Simulation summary

When the band of the antisymmetric deformation of CH3 bonded to Al and Ru (the higher in wavenumber of 2 such; one mode per cell) at the reacting site after the step AlMe3 → AlMe2* + Me* on Ru(0001) with 0.25 ML of O in hcp hollows, (2×2) (1.0 nm² supercell) is calculated with r2SCAN+rVV10 (remark: not checked against measurements; the product may have lower forms), the infrared intensity (per cell, field normal to the surface) is 0.3 km/mol.
When a surface O atom (bonded to 2 Hf, and to C of the adsorbate; 0.7 Å below the adsorbate-free surface's top heavy atom) beside intact adsorbed Co(CO)3(NO) on hydroxylated monoclinic HfO2(-111) surface (2.3 terminal OH/nm², 2.3 bridging OH/nm²) (0.76 nm⁻² coverage) is calculated with r2SCAN+rVV10 (remark: a bond of the surface opens), the shortest bond length O-Hf is 2.11 Å, the longest bond length O-Hf is 2.28 Å and the bond length O-C (to the adsorbate) is 1.32 Å.
When the reaction O-H* + Ta(OMe)5 → O-Ta(OMe)4* + MeOH (first ligand exchange) on (101)-oriented alpha-cristobalite SiO2 with a silanol number of 4.9 OH/nm2 (all single silanols) (1.63 nm² surface cell) is calculated with r2SCAN+rVV10, the highest occupied level of the slab (before the step, relative to vacuum) is -8.31 eV, the lowest unoccupied level of the slab (before the step, relative to vacuum) is -1.60 eV and the change in the cell's outward dipole (at the transition state, from the surface before the step) is 0.63 e Å.
When MoOCl4 adsorbed on Si-terminated Mo3Si(110) precovered with 8.9 Si per nm² (1.35 nm² cell) is calculated with rev-vdW-DF2 (remark: this method missed its lab check on clean surfaces; an adsorbed state may be short-lived; it may split as it lands; it binds differently on the clean surface), the change in adsorption energy from the clean surface (positive if weaker) is 1.49 eV.
We ran PW6B95-D3(BJ)//ωB97X-D3(BJ) on the gas-phase protolysis PtCl2(CO)2 + CH3C(O)OH → Pt(CH3C(O)O)Cl(CO)2 + HCl (remark: the same calculation in ωB97M-V missed its lab check on activation energies; a run didn't converge) and found that its transition-state enthalpy at 298 K (relative to the separated reactants, singlet path, step 2 of 2) is 23.7 kJ/mol.
When an O atom (bonded to 2 In and 2 Zn; 3.47 Å from the defect) at an O vacancy (charge 0; the missing O was bonded to 2 In, 1 Ga and 1 Zn; nearest metals In at 1.7 Å, Zn at 1.9 Å, Ga at 2.1 Å, In at 2.7 Å and Zn at 3.7 Å) in amorphous InGaZnO_x (In/Ga/Zn molar ratio 2/1/3) is calculated with HSE06 on r2SCAN geometries (remark: such values missed their lab check; a learned potential made the glass), the quadrupole coupling C_Q of ¹⁷O is 1.89 MHz.
When an ordered monolayer of the aminosilane C12H29NSi (O-H* + R-SiMe2(NMe2) → O-SiMe2R* + HNMe2, R = octyl) on Si(111), with one OH on each top Si atom (areal density 2.61 nm⁻², 1-molecule supercell) is calculated with rev-vdW-DF2, the number of gauche bonds in the tails is 0 per cell, the mean number of bonds to the surface is 1 per molecule and the bond length from the molecule's Si to the surface's O is 1.68 Å.
We ran r2SCAN+rVV10//rev-vdW-DF2 on the reaction RuH2(PF3)4* + H* → RuH(PF3)4* + H2* on Al/Ru-terminated RuAl(110) (remark: this method puts whole depositions too far uphill; a pose with a barely broken bond is lower; the slab's lower magnetic state isn't used) and found that its reaction energy (each species adsorbed separately) is -1.91 eV.
When F-43m GaAs containing 6.9×10²⁰ cm⁻³ of Mn_Ga defects (3.12% of Ga sites) (ordered neutral dopants, r2SCAN lattice parameters of the pristine host, site symmetry -43m, spin-orbit coupling neglected) is calculated with TASK on r2SCAN geometries (remark: not checked against measurements; the Fermi level is uncertain), the Fermi level below the valence band edge is 0.167 eV and the Fermi level below the conduction band edge is 1.690 eV.
When an unsupported 1.1-nm-thick nanosheet with (0001) faces, made of NbSi2 (niobium disilicide) (P6222) (conduction along [10-10] at 300 K, 5 atomic planes thick) is calculated with RPBE on rescaled r2SCAN geometries (remark: not checked against measurements), the ballistic conductance per width is 7.80 G₀/nm, the ballistic conductance per cross-sectional area is 0.546 ×10¹⁵ S/m², the ratio to the bulk's ballistic conductance per area is 1.60 and the ratio to the bulk's conductivity (at the same constant relaxation time) is 1.04.
When an O atom (neighbours Ga at 1.89 Å (which has 4 O), Zn at 1.97 Å (3 O), Zn at 2.06 Å (4 O), Zn at 2.28 Å (5 O); 2.22 Å from the defect) at an O vacancy (charge +2; the missing O was bonded to 4 Zn; nearest metals Zn at 2.1 Å, Zn at 2.4 Å, Zn at 2.6 Å, Zn at 3.0 Å and Ga at 3.2 Å) in amorphous Ga-Zn oxide (Ga:Zn = 1:5) (1 eV broadening, energy scale calibrated to ZnO's measured peak) is calculated with r2SCAN with a full core hole (remark: not checked against measurements; a learned potential made the glass; includes a lasting rearrangement of the glass), the peak cross-section of the O K-edge absorption (1st of 4 peaks) is 1.24 Mb, the peak cross-section of the O K-edge absorption (2nd of 4 peaks) is 0.76 Mb, the peak cross-section of the O K-edge absorption (3rd of 4 peaks) is 0.43 Mb and the peak cross-section of the O K-edge absorption (4th of 4 peaks) is 0.47 Mb.
We ran r2SCAN on HSE06 geometries on the La_Al–F_O center in alpha-aluminium oxide (charge 0, spin 1/2, about C1 symmetry, nucleus: La with 9 O at 2.15 to 3.05 Å and 1 F at 2.22 Å, part of the defect, 3.09 Å from the atom with the most spin) (remark: this charge is never the stable one) and found that its net spin on the atom (in its Voronoi cell) is 0.208 electrons.